DFT results

PBEsol run on cubic PaRhSn (#216) finished: formation energy = -0.61 eV/atom